DFT results

Q: What does an optimally tuned hybrid with spin-orbit coupling give for Na$_3$TlLa$_4$Se$_8$ (space group R$\bar{3}$m, No. 166)?
A: The calculated band gap is 2.20 eV.